Calculated properties

MoRu2Co (space group P-6m2), (11-20) surface, 5.4 Å film
functional: r2SCAN+rVV10
net magnetic moment: 0.94 μB/atom

AgSbSe (space group Pnma), (010) face, 4.3 Å thick layer
functional: r2SCAN+rVV10+SOC
remark: doubtful: it includes the strain energy of another functional's geometry
surface energy: 0.41 J/m2